{"compound": "FeCo₂NiB₂(110) surface", "space_group": "Fmm2", "system": "slab thickness = 3.6 Å", "method": "GGA-PBEsol", "E_vac − EF [eV]": 4.54}
{"compound": "Ge₅Si₁₁", "space_group": "Pm", "system": "neutral vacancy on the germanium sublattice (site 2 of 5), Ge-rich environment, 32 atoms per supercell", "method": "PET-OMAD-S (machine-learned potential)", "energy of formation [eV]": 2.69}
{"compound": "ZrTa₂C₃(10-10) surface", "space_group": "P-3m1", "system": "slab thickness = 8.4 Å", "method": "WC", "D(E) averaged from about 0.2 eV below to about 0.2 eV above EF [states/eV per atom]": 0.330}
{"compound": "IrNiGeSi(010) surface", "space_group": "Pmc2₁", "system": "slab thickness = 11.8 Å", "method": "rev-vdW-DF2", "remark": "doubtful", "D(E) averaged from about 0.2 eV below to about 0.2 eV above EF [states/eV per atom]": 0.340}